Simulation summary

Formula; Symmetry; Case; Method; Remark; Result
initially unpassivated molybdenum (211) surface with nitrogen adsorbed to an areal density of 16.5 atoms/nm²; -; 0.97 nm^2 surface supercell; RPBE//r²SCAN+rVV10; "a rebuilt layer, which a real surface needn't reach; its electronic state is in doubt; r2SCAN+rVV10 missed its lab check on level shifts; r2SCAN+rVV10's magnetism here may be an artefact"; "electronic work function 4.48 eV; change in work function from the unmodified surface 0.55 eV"
CH₃C/NiAl(100) adlayer system with Al termination; -; cell cross-section 1.0 nm^2; rev-vdW-DF2; -; "WF at 1.0 per nm² 4.07 eV; average Bader charge per adsorbate at a coverage of 1.0 nm⁻² -2.09 e; WF at 2.0 per nm² 3.93 eV; average Bader charge per adsorbate at a coverage of 2.0 nm⁻² -2.12 e; WF at 3.0 per nm² 3.81 eV; average Bader charge per adsorbate at a coverage of 3.0 nm⁻² -2.12 e"
one Zr atom on free-standing monolayer 1T-TiS2 with two S vacancies, one in each face and as close as they can be; -; where it lands, in a periodic sheet of 46 atoms; r²SCAN+rVV10; -; electron work function at the surface on the atom's side 4.92 eV
an adlayer of chd on Al/Ru-terminated RuAl(110); -; 1.01 nm² cell, chd: 1,3-cyclohexadiene; rev-vdW-DF2; -; "WF at 1.0 per nm² 4.23 eV; average Bader charge per adsorbate at a coverage of 1.0 nm⁻² -0.46 e; WF at 2.0 per nm² 3.78 eV; average Bader charge per adsorbate at a coverage of 2.0 nm⁻² -0.50 e; WF at 3.0 per nm² 3.60 eV; average Bader charge per adsorbate at a coverage of 3.0 nm⁻² -0.69 e"
tantalum disilicide; #180; free-standing [0001] NW (diameter 0.65 nm), Ta₅Si₁₀ per period, 15 atoms in total; PBEsol on rescaled r²SCAN geometries; "this method missed its lab check on elements' work functions; partly reconstructed from the ideal cut"; electron work function 4.46 eV
atomic nitrogen adsorbed as a layer on Al-terminated Ni₂Al₃(101̄1); -; cell cross-section 1.21 nm^2; rev-vdW-DF2; lies above a mixture of thinner and denser layers in rev-vdW-DF2; "WF at 6.6 per nm² 4.20 eV; average Bader charge per adsorbate at a coverage of 6.6 nm⁻² -2.34 e; WF at 8.3 per nm² 4.21 eV; average Bader charge per adsorbate at a coverage of 8.3 nm⁻² -2.31 e"
initially unpassivated iridium (100) surface with chlorine adsorbed to an areal density of 6.8 atoms/nm²; -; 1.18 nm^2 surface supercell; r²SCAN+rVV10; this method missed its lab check on level shifts; "electronic work function 5.48 eV; change in work function from the unmodified surface -0.26 eV"
1,3-cyclohexadiene on Rh(100); -; 1.16 nm² cell, chd: 1,3-cyclohexadiene; rev-vdW-DF2; "at best metastable in rev-vdW-DF2; a forced packing, past saturation; lies above a mixture of thinner and denser layers in rev-vdW-DF2"; "WF at 4.3 per nm² 3.60 eV; average Bader charge per adsorbate at a coverage of 4.3 nm⁻² -0.27 e"
adlayer of CH on Al/Cu-terminated η2-CuAl(001) (axes b < c < a); -; cell cross-section 1.23 nm^2; rev-vdW-DF2; "the surface itself rearranges; at best metastable in rev-vdW-DF2; lies above a mixture of thinner and denser layers in rev-vdW-DF2"; "WF at 10.6 per nm² 3.84 eV; average Bader charge per adsorbate at a coverage of 10.6 nm⁻² -1.71 e"
initially unpassivated gold (100) surface with fluorine adsorbed to an areal density of 3.0 atoms/nm²; -; 1.34 nm^2 surface supercell; r²SCAN+rVV10; this method missed its lab check on level shifts; "electronic work function 6.15 eV; change in work function from the unmodified surface 1.03 eV"
OsAl; Pm-3m; free-standing 0.59 nm diameter [100] nanowire, 6 atoms per repeat, as Al3Os3; r²SCAN; "this method missed its lab check on elements' work functions; magnetic here, unlike the bulk, perhaps spuriously"; electron work function 4.24 eV
pseudomorphic Al on bare cubic TaN(100); -; 1 monolayer; r²SCAN+rVV10; "depends on the slab's thickness, as the crystal is unstable; includes a change of the substrate itself; a soft, vacancy-free slab, unlike the real crystal"; "work function, φ 3.25 eV; Bader charge per atom in the first layer 0.50 e"
copper dialuminide; #140; free-standing (101) slab, 1.12 nm thick,, slab of 18 atomic layers cleaved to leave Al 0.34 Å above the underlying Cu plane on each face, upper face carrying an ordered array of 4.3 O adatoms per nm²; RPBE on rescaled r²SCAN geometries; this method missed its lab check on elements' work functions; mean work function φ (upper and lower surfaces) 4.58 eV
initially unpassivated silver (111) surface with bromine adsorbed to an areal density of 13.9 atoms/nm²; -; 0.86 nm^2 surface supercell; RPBE//r²SCAN+rVV10; "a rebuilt layer, which a real surface needn't reach; r2SCAN+rVV10 missed its lab check on level shifts"; "electronic work function 5.42 eV; change in work function from the unmodified surface 1.16 eV"
AuAl2; Fm-3m; free-standing 1.7 nm thick (100) film, 11 atomic layers, both faces Al-terminated; RPBE on rescaled r²SCAN geometries; this method missed its lab check on elements' work functions; electron work function 4.27 eV
tantalum carbide; #225; free-standing [100] NW (diameter 0.44 nm), Ta₃C₃ per period, 6 atoms in total; RPBE on rescaled r²SCAN geometries; this method missed its lab check on elements' work functions; electron work function 3.72 eV